* CrFe$_{3}$PtNi [No. 6]: LAK (remark: doubtful) density of states within about 0.2 eV of the Fermi energy 0.703 states/eV per atom, spin polarization near the Fermi level -27.28 %, maximum atom-resolved spin moment 3.097 μ_B
* In$_{4}$ZrTe$_{4}$ [No. 2]: PET-OMAD-S+D3(BJ) (machine-learned potential) bulk modulus 36 GPa
* MnFePd$_{2}$ [No. 139]: PBEsol (remark: not the ground state; doubtful: it relaxed to a cell whose proportions differ from the given one's by over 8%) net spin moment 1.85 μB/atom
* A15 Mo3Si [Pm-3n], -3% uniaxial strain along [001]: LDA (remark: doubtful) density of states within about 0.2 eV of the Fermi energy 0.493 states/eV per atom
* SnSi3Bi4S4 [P1]: PBEsol+D3 calculated band gap 0.00 eV
* TaMo2W3Al2 [C2], -1% biaxial strain in the (001) plane: PBEsol density of states within about 0.2 eV of the Fermi energy 0.294 states/eV per atom, E$_{strain}$ 5.510 meV atom⁻¹, mean in-plane stress (negative in compression) -5.661 GPa
* Ag3NbO4 [I-42m]: PBEsol calculated band gap 0.20 eV
* TiW$_{3}$Co$_{8}$ [No. 115]: PBEsol net spin moment 0.20 μB/atom
* AgS$_{2}$TaO$_{7}$ [No. 63]: r2SCAN+D3(BJ) formation energy from the elements -1.69 eV atom⁻¹
* CrNbZn$_{4}$ [No. 216]: SCAN density of states within about 0.2 eV of the Fermi energy 0.338 states/eV per atom, spin polarization near the Fermi level -96.37 %, maximum atom-resolved spin moment 3.214 μ_B
* MgTaOs$_{2}$ [No. 123]: HISS+SOC density of states within about 0.2 eV of the Fermi energy 0.473 states/eV per atom, ⟨v$_{F}$⟩ 4.398 10⁵ m/s
* GaAl3As2P2 [Pm]: LAK formation energy from the elements -0.63 eV atom⁻¹
* sulfurous anhydride (SO$_{2}$) [No. 136]: r²SCAN (remark: doubtful: it includes the strain energy of another functional's geometry) E − E(Aea2) 1143 meV atom⁻¹
* Al2PSb [I-42d], -2.4% uniaxial strain along [100], other dimensions held: HSE06 CBM effective mass 0.33 m₀
* Sr2NF [Fd-3m]: r2SCAN+D3(BJ) (remark: doubtful) harmonic average of the effective mass of holes over crystal directions 5.575 m₀
* C$_{8}$H$_{6}$IN [No. 2]: r2SCANh calculated smallest direct gap 4.102 eV
* Fe$_{6}$InSb [No. 123]: SCAN+rVV10 calculated band gap 0.00 eV
* PtSCl$_{2}$ [No. 2], (100)-plane biaxial strain: +2.4%: TASK calculated smallest direct gap 2.369 eV
* YTaGe [No. 129]: HSE06 formation energy from the elements -0.71 eV atom⁻¹
* AsSnPS$_{6}$ [No. 146]: r²SCAN calculated band gap 0.44 eV
* Ca$_{3}$Mg$_{2}$Au$_{2}$P$_{4}$ [No. 164]: r²SCAN cell volume per atom 21.2 Å^3/atom
* CoNiCu [I4mm]: MACE-MPA-0 (machine-learned potential) Hill shear modulus 78.41 GPa, isotropic Young's modulus in the Voigt–Reuss–Hill (VRH) scheme 204.1 GPa, E − E(P4/nmm) 98.91 meV atom⁻¹, polycrystalline Poisson's ratio ν (Hill average) 0.302, longitudinal sound velocity v$_{l}$ (polycrystalline) 5.579 km s⁻¹, transverse wave speed c$_{T}$ in a polycrystalline solid 2.973 km s⁻¹
* 2H-copper aluminum dioxide, under +4.5% shear between [1$\bar{1}$00] and [0001]: HSE06 calculated smallest direct gap 3.996 eV, E$_{strain}$ 2.209 meV atom⁻¹, shearing stress 1.571 GPa
* Hg3Zn2Se5 [R3m]: Stillinger-Weber (force field) lowest zone-center optical phonon frequency (negative if imaginary) 27.44 cm⁻¹